First-principles data

WNbGe$_4$ [P4/mmm, No. 123]; PBEsol; formation energy -0.2 eV per atom
AlLiGe [F$\bar{4}$3m, No. 216]; PBEsol; formation energy -0.3 eV per atom
CO$_2$ (carbon dioxide) [I$\bar{4}$2d, No. 122]; r2SCAN; formation energy -1.0 eV per atom
Al$_2$InNAs$_2$ [I$\bar{4}$m2, No. 119]; PBE; formation energy -0.3 eV per atom
Ru$_3$TaTi$_2$ [P4/mmm, No. 123]; vdW-DF-cx (remark: doubtful: it includes the strain energy of another functional's geometry); formation energy -0.6 eV per atom
GaInAg$_2$Te$_4$ [I$\bar{4}$, No. 82]; LDA; formation energy -0.2 eV per atom
TaAl [P-3m1]; LDA; formation energy 0.0 eV per atom; vs experiment: TaAl (phase not stated): formation enthalpy = -19.2 kcal/mol (298 K)
C40 NbSi2 [P6422]; PBEsol; formation energy -0.7 eV per atom; vs experiment: formation enthalpy = -138.1 kJ/mol, or -0.4771 eV/atom (hexagonal, 298 K)